Computed values

## trigonal MoTiS3Se in #156, -1.5% uniaxial strain along [11-20]
PBE+D3(BJ) results
average DOS within approximately ±0.2 eV of the Fermi level: 0.205 states/eV per atom

## SnGe in Cm, +1% biaxial strain in the (001) plane
GGA-PBE results
average DOS within approximately ±0.2 eV of the Fermi level: 0.444 states/eV per atom
strain energy: 1.410 meV/atom
direction-averaged in-plane stress σip (positive for tension): 0.963 GPa

## orthorhombic Cu2AgNi3Ge2 in #25
revPBE results
average DOS within approximately ±0.2 eV of the Fermi level: 0.707 states/eV per atom

## CuNi in R-3m, on the lattice of PdNi
GGA-PBEsol results
remark: doubtful
average DOS within approximately ±0.2 eV of the Fermi level: 1.035 states/eV per atom
spin polarisation near the Fermi level: -31.45 %

## cubic In2Pt in #225
GGA-PBE results
average DOS within approximately ±0.2 eV of the Fermi level: 0.397 states/eV per atom
average vF: 10.94 10⁵ m/s

## orthorhombic NbScSi4 in #22
GGA-PBEsol results
average DOS within approximately ±0.2 eV of the Fermi level: 0.351 states/eV per atom

## TaZr2N3 in I4/mmm
LDA results
average DOS within approximately ±0.2 eV of the Fermi level: 0.354 states/eV per atom

## rhombohedral AuHfTeSe in #160, at 8 GPa
revPBE results
average DOS within approximately ±0.2 eV of the Fermi level: 0.583 states/eV per atom
average vF: 5.059 10⁵ m/s